Simulation summary

Eu2PtN2 (I4/mmm) by r2SCAN -> energy of formation -1.08 eV per atom
Sc3Zr2Sn3 (P63/mcm) by r2SCAN -> energy of formation -0.68 eV per atom
GeIrNb (Pnma) by r2SCAN -> energy of formation -0.59 eV per atom
AuBr2Ca6N3 (P-3m1) by r2SCAN -> energy of formation -1.39 eV per atom
CuGeLi (Pnma) by r2SCAN -> energy of formation -0.20 eV per atom
Hf3S3Se2Te (Cm) by r²SCAN+rVV10 -> energy of formation -1.57 eV per atom
PCl3 (Pnma) by r²SCAN+rVV10 -> energy of formation -0.87 eV per atom
Hf3Ni3Sb4 (I-43d) by r²SCAN+rVV10 -> energy of formation -0.63 eV per atom
CoIrO4 (P-42_1m) by PBE -> energy of formation -0.89 eV per atom
Ca3Mg3Sb4 (R-3m) by r2SCAN -> energy of formation -0.95 eV per atom
K2CrTcO6 (Fm-3m) by r2SCAN -> energy of formation -1.89 eV per atom
AsLiNa5 (P4/nmm) by PBE -> energy of formation -0.20 eV per atom
MgMnO2(OH)2 (C2/c) by PBE -> energy of formation -1.74 eV per atom
KCuSe (P63/mmc) by r2SCAN -> energy of formation -0.81 eV per atom
Cu5Hf2In (R-3m) by r2SCAN -> energy of formation -0.16 eV per atom
Ga4Mn6Pt9 (C2/m) by r2SCAN -> energy of formation -0.69 eV per atom
MnNaO2 (C2/m) by r²SCAN+U+rVV10 -> energy of formation -2.01 eV per atom
ordered PdIn0.5Ga0.5 (P2_1/c) by r2SCAN -> energy of formation -0.55 eV per atom
BeCFKO3 (P3c1) by HSE06 -> energy of formation -2.29 eV per atom
BiPo2SeY (R3m) by optB86b-vdW -> energy of formation -0.85 eV per atom
Bi4CoNiO8 (P4cc) by r²SCAN+U -> energy of formation -1.29 eV per atom
F5Fe4O3 (Cmcm) by r²SCAN+U -> energy of formation -2.19 eV per atom
La3Ni (Pnma) by PBE -> energy of formation -0.19 eV per atom [experimental value: formation enthalpy = -52.1 kJ/mol]
MnNi6V (Cmmm) by r²SCAN+rVV10 -> energy of formation -0.16 eV per atom